Q: What does LAK on r2SCAN geometries give for a Ga atom (bonded to 4 O; 3.42 Å from the defect) at interstitial H (charge -1; as a hydroxyl; nearest metals Zn at 2.3 Å, Zn at 2.4 Å, Ga at 2.4 Å, Zn at 2.7 Å and Zn at 2.9 Å) in In-Ga-Zn oxide (amorphous, 1:3:6 metal atomic ratio) (remark: such values missed their lab check; a learned potential made the glass; metals trap two of the electrons, and in HSE06 such forms are almost never as stable as charge +1)?
A: The NQCC C_Q for Ga-71 is -18.9 MHz.

Q: What does PBEsol give for charge-compensated La/Gd co-doped polar orthorhombic HfO2 (Pca2_1) with La on 6.25% and Gd on 6.25% of cation sites and vacancies on 3.12% of O sites (fully relaxed, single Hf28La2Gd2O62 SQS) (remark: not checked against measurements)?
A: The unit-cell edge length a is 5.237 Å, the lattice parameter b is 5.090 Å and the c is 5.132 Å.

Q: What does r²SCAN give for a Zn atom (neighbours O at 1.95, 1.97, 2.00 and 2.04 Å; nearest metal Ga at 2.97 Å; 2.4 Å from the defect) at an O vacancy holding one H (charge 0; as H on metal; the missing O was bonded to 2 Ga and 1 Zn; nearest metals Zn at 1.8 Å, Ga at 1.9 Å, Zn at 2.5 Å, Ga at 2.8 Å and Ga at 3.3 Å) in amorphous oxide of Ga and Zn in the atomic ratio 1:1 (remark: a learned potential made the glass; this form is never the stable one in HSE06)?
A: The spin-up minus spin-down s-electron count in the atomic PAW sphere is 0.003 electrons, the n_p↑ − n_p↓ within the atomic PAW sphere is 0.002 electrons and the d component of the site-projected spin magnetisation (PAW sphere) is 0.002 electrons.

Task: estimate the transition-state theory on optB88-vdW//r2SCAN+rVV10 result for the reaction MoCl5 → MoCl4* + Cl* at a full inhibitor layer of hexafluoroacetylacetone (enol) (bound by Hhfac → C5HO2F6* + ½ H2; 2.8 per nm²) on TiN (100), bare (1.78 nm² supercell, gas pressure 10 Pa) (remark: not checked against measurements; an unconfirmed saddle; the adsorbed precursor is ionized, so this holds only at about one per cell; with estimated vibrations).
Answer: Arrhenius activation energy of the reaction from the adsorbed state at 400 °C 1.26 eV, common logarithm of the forward reaction rate coefficient (per second, from the adsorbed state) at 400 °C 1.3 and log10 of the gross forward rate per site in s⁻¹ at 400 °C, not corrected for the reverse reaction -6.4

Task: estimate the r²SCAN result for the Shockley partial with its Burgers vector at 30° to the dislocation line in silicon [Fd-3m] (Burgers vector 1/6⟨112⟩, line along ⟨110⟩, glide plane (111), core structure: glide set, with its core atoms paired along the line, dipole array with cores 18 Å apart) (remark: not checked against measurements; depends a little on where the elastic correction puts the line).
Answer: E_c at r_0 = b 0.091 eV/Å

Q: What does PBEsol on r2SCAN+rVV10 geometries give for a free-standing (111) film of 5 cation layers cut from monoclinic (P21/c) Hf0.5Zr0.5O2 (Hf and Zr in alternate planes, with 1 HCl taken up on each face per 49 Å² cell) (remark: not checked against measurements; sensitive to the arrangement of H)?
A: The vacuum-level difference ΔE_vac between the two sides (absolute value) is 0.03 eV.

Task: estimate the HSE06 (partly with r2SCAN force constants) + T-matrix and Boltzmann transport result for an Al-on-Ge substitution in rutile germania [P42/mnm] (defect charge -1, concentration 1e20 cm⁻³, carrier-phonon scattering not included) (remark: the same calculation in r2SCAN missed its lab check on dopants that give free carriers; the defect's scattering is probably a little low).
Answer: average phonon-defect relaxation rate 1/τ at 1.5 THz, force-constant change only 0.030 ns⁻¹, average phonon-defect relaxation rate 1/τ at 2 THz, force-constant change only 0.089 ns⁻¹, average phonon-defect relaxation rate 1/τ at 3 THz, force-constant change only 0.56 ns⁻¹, average phonon-defect relaxation rate 1/τ at 4 THz, force-constant change only 2.8 ns⁻¹, average phonon-defect relaxation rate 1/τ at 6 THz, force-constant change only 15 ns⁻¹ and average phonon-defect relaxation rate 1/τ at 8 THz, force-constant change only 22 ns⁻¹

Task: estimate the ωB97M-V//PBE0-D3(BJ) result for the gas-phase reaction Sc(nPr)3 → ScH(nPr)2 + propene (remark: not checked against measurements).
Answer: heat of reaction at 298 K (ΔH, negative if exothermic) 105.0 kJ mol⁻¹, Gibbs free energy change of the reaction at 298 K and 1 bar 54 kJ mol⁻¹, Gibbs free energy change of the reaction at 500 K and 1 bar 17 kJ mol⁻¹ and Gibbs free energy change of the reaction at 700 K and 1 bar -20 kJ mol⁻¹

Task: estimate the RPBE result for interstitial O at the hcp Ru (12 -10 -2 3)/(-4 -6 10 13) asymmetric 53° boundary (site 12 of 161, sorted from most to least stable with an ML potential, 0.77 solute atoms nm⁻²) (remark: not checked against measurements; it moved off that site as it relaxed).
Answer: energy of segregation from the most favorable bulk Ru site (negative for exothermic segregation) -2.37 eV

Q: What does ωB97X-D3(BJ) give for gaseous Cu(CH3CH(CH2)NC(CH3)NCH(CH3)CH3)?
A: The magnitude of the dipole moment is 2.92 D.

Q: What does ωB97M-V//ωB97X-D3(BJ) give for an intermediate of the gas-phase ligand exchange Rh(CH2CHCHCH2)Cp + AlH3 → RhH(CH2CHCHCH2) + AlH2Cp (singlet, with both the old and the new bonds) (remark: not checked against measurements)?
A: The enthalpy change from the free reactants at 298 K is -77.6 kJ mol⁻¹.

Q: What does transition-state theory with Eckart tunneling on ωB97M-V//ωB97X-D3(BJ) give for the gas-phase protolysis Rh(acac)(cod) + HCl → Rh(cod)Cl + Hacac (Hacac: acetylacetone (enol), acac: acetylacetonate, cod: 1,5-cyclooctadiene) (remark: this method missed its lab check on rates)?
A: The log10 k at 100 °C (high-pressure limit, k in cm³ molecule⁻¹ s⁻¹) is -16.6, the log10 k at 200 °C (high-pressure limit, k in cm³ molecule⁻¹ s⁻¹) is -15.9, the log10 k at 300 °C (high-pressure limit, k in cm³ molecule⁻¹ s⁻¹) is -15.5 and the log10 k at 400 °C (high-pressure limit, k in cm³ molecule⁻¹ s⁻¹) is -15.1.

Task: estimate the HSE06 result for an interstitial Fe atom in diamond-cubic germanium (lowest-energy structure taken separately for each charge).
Answer: lowest of the three principal elastic dipole components, charge +1, Fermi level pinned to the VBM (positive = lattice dilation) 3.9 eV, intermediate principal value of the force dipole tensor (elastic dipole, positive for dilation of the crystal) in the +1 charge state, E_F at the valence band top 3.9 eV and largest principal elastic dipole component, q = +1, Fermi level referenced to and set at the VBM (positive sign for lattice dilation) 5.1 eV

Q: What does r2SCAN-D4/SMD//B3LYP-D4 give for the cleavage of the Si–H bond in the silicon cluster model Si(SiH3)3–H by H3PO4 in aqueous solution (microsolvated by 3 additional H2O, c(etchant) = 1 mol/L, direct path without an adduct) (remark: this method missed its lab check)?
A: The reactant-complex free energy at 25 °C, referenced to the free reactants is 27.5 kJ mol⁻¹, the Gibbs free energy of activation for Si–O bond formation, Si–H bond cleavage and 2 H transfers at 25 °C relative to the separated reactants is 108.8 kJ mol⁻¹ and the Gibbs free energy change from the separated reactants to the product complex at 25 °C is -20.9 kJ mol⁻¹.

Q: What does r2SCAN-D4//ωB97X-D3(BJ) give for the gas-phase dissociation HfOF2 → HfF2 + O (remark: not checked against measurements; the spin-orbit correction may lower a closed shell slightly too much)?
A: The energy required to break the bond at T = 0 K is 7.10 eV.

Task: estimate the rev-vdW-DF2//r2SCAN+rVV10 result for the etch step CHF3(g) → CF2 (near the surface, with no covalent bond to it) + F (on 1 Hf) + H (on 1 O) (CHF3 breaking its C-F bond) on pristine amorphous HfO2 surface (1.19 nm² slab cell) (remark: not checked against measurements; one patch of a glass that a learned potential made).
Answer: intrinsic activation energy (relative to the adsorbed reactant) 0.53 eV, energy of the transition state relative to the isolated reactants -0.17 eV and activation energy of the reverse reaction 0.23 eV